Computed values

Ir2Co3 in I4/mmm was studied in vdW-DF-cx, where its electronic density of states near the Fermi level (within about 0.4 eV) equals 1.360 states/eV per atom, its DOS spin polarization near EF equals -8.88 % and its maximum local spin moment equals 1.388 μB. Within GGA-PBEsol, Co3Ni3Cu2 in Pmm2 (1 + 1 superlattice) is found to have a volume per atom of 10.6 Å³ per atom. orthorhombic Zr6Si2BC in Amm2, orthorhombic ((2+2) SL) was studied in r²SCAN, where its mass density equals 5.885 g/cc, its ⟨dNN⟩ equals 2.429 angstrom, its cell parameter a equals 17.89 angstrom, its b-axis length equals 3.548 angstrom, its c-axis length equals 11.14 angstrom and its mean C–neighbor distance (6 nearest neighbors) equals 2.326 angstrom. Within TM, tetragonal Ta2MoFe in P4/mmm, tetragonal is found to have an electronic density of states near the Fermi level (within about 0.4 eV) of 0.687 states/eV per atom, a DOS spin polarization near EF of 19.10 % and a maximum local spin moment of 0.938 μB. In experiments on WSe2 (P63/mmc), the Young's modulus is 258.6 GPa (monolayer). Within GFN1-xTB (tight binding), 3R-WSe2 (remark: doubtful: it relaxed to a cell whose proportions differ from the given one's by over 8%) is found to have an isotropic shear modulus μ (Hill approximation) of 39.46 GPa, an E_Hill of 95.19 GPa, a single-crystal elastic constant C11 of 183.6 GPa, a single-crystal elastic constant C12 of 25.08 GPa, a single-crystal elastic constant C13 of 13.94 GPa and a single-crystal elastic constant C33 of 68.33 GPa. Within SevenNet-l3i5 (machine-learned potential), hexagonal Na2NiCuAs2 in P-6m2, hexagonal is found to have an isotropic shear modulus μ (Hill approximation) of 13.57 GPa, an E_Hill of 36.99 GPa, a single-crystal elastic constant C11 of 111.0 GPa, a single-crystal elastic constant C12 of 85.96 GPa, a single-crystal elastic constant C13 of 21.27 GPa and a single-crystal elastic constant C33 of 35.00 GPa. Within HSE, monoclinic SrMgO4 in C2, monoclinic is found to have a cell parameter a of 6.492 angstrom, a b-axis length of 3.818 angstrom, a c-axis length of 6.645 angstrom, a mass density of 3.966 g/cc, a ⟨dNN⟩ of 1.748 angstrom and a lattice angle β of the conventional cell of 116.6 °. monoclinic Ir2GaGe in P21/c, monoclinic ((2+2) SL) was studied in PET-OMat-S (machine-learned potential), where its compression modulus equals 172 GPa. Within r²SCAN, hexagonal ScNbN2 in P63/mmc, hexagonal is found to have a ΔEf of -1.91 eV per atom. Within r²SCAN, rhombohedral CaPdAlSi in R3m, rhombohedral is found to have a volume per atom of 20.5 Å³ per atom. tetragonal CrHfCN in I-4m2, tetragonal ((1+1) SL) was studied in GGA-PBEsol, where its isotropic shear modulus μ (Hill approximation) equals 166.4 GPa, its E_Hill equals 406.0 GPa, its maximum phonon frequency at Γ (simulation cell) equals 683.4 1/cm, its ν_VRH equals 0.220, its polycrystalline longitudinal elastic wave velocity vl equals 6.706 km s⁻¹ and its transverse elastic wave velocity in the polycrystal equals 4.019 km s⁻¹. Within TPSSh, triclinic ordered La2Se1.5S1.5 in P-1, triclinic ((2+2) SL) is found to have a calculated bandgap of 1.28 eV. Within HSE, eta-Fe2C is found to have an electronic density of states near the Fermi level (within about 0.4 eV) of 0.383 states/eV per atom, a DOS spin polarization near EF of 1.29 % and a maximum local spin moment of 2.449 μB. Within vdW-DF-cx, rhombohedral CoPdMn2 in R-3m, rhombohedral (remark: doubtful: it includes the strain energy of another functional's geometry) is found to have a ΔEf of 0.19 eV per atom. Within SG4, orthorhombic Lu2NiIrAl4 in Amm2, orthorhombic ((1+1) SL) is found to have an electronic density of states near the Fermi level (within about 0.4 eV) of 0.490 states/eV per atom. triclinic SrCaMo2O8 in P-1, triclinic ((2+2) SL) was studied in r²SCAN, where its ΔEf equals -2.80 eV per atom. Within HSE, trigonal AgHgAlGaO4 in P3m1, trigonal ((1+1) SL) is found to have an electronic density of states near the Fermi level (within about 0.4 eV) of 0.239 states/eV per atom. Within r²SCAN, monoclinic Ca6SeTeS4 in C2, monoclinic is found to have a ΔEf of -2.31 eV per atom. Mg2Zn4S4TeSe in Cm was studied in r²SCAN, where its mass density equals 3.951 g/cc, its ⟨dNN⟩ equals 2.380 angstrom, its cell parameter a equals 20.78 angstrom, its b-axis length equals 4.000 angstrom, its c-axis length equals 6.914 angstrom and its lattice angle β of the conventional cell equals 109.4 °. Within HSE, trigonal NaCuClI in P3m1, trigonal is found to have a mass density of 3.491 g/cc, a ⟨dNN⟩ of 2.519 angstrom, a cell parameter a of 4.409 angstrom, a c-axis length of 7.033 angstrom and a mean Cl–neighbor distance (4 nearest neighbors) of 2.575 angstrom. Within GGA-PBEsol, LiMgYAg in F-43m (1 + 1 superlattice) is found to have an electronic density of states near the Fermi level (within about 0.4 eV) of 0.829 states/eV per atom. orthorhombic Sc3BiSe2 in Immm, orthorhombic was studied in SevenNet-l3i5 (machine-learned potential), where its ΔEf equals -1.28 eV per atom. monoclinic TaAsP in Cm, monoclinic was studied in GGA-PBEsol, where its volume per atom equals 16.6 Å³ per atom. tetragonal MoFeIr2 in P4/mmm, tetragonal was studied in rVV10 (remark: doubtful: it includes the strain energy of another functional's geometry), where its ΔEf equals -0.14 eV per atom.